According to DFT (r2SCAN), a (2 2 1)-oriented surface of L12 Fe3Pt has a surface energy per unit area of 2.14 J m⁻².